DFT results

[MACE-MPA-0 (machine-learned potential)] Rb₂BiSbO₄ (space group C2): bulk modulus B = 21 GPa
[PET-OMAD-S (machine-learned potential)] CdInAsS (space group R3m): bulk modulus B = 56 GPa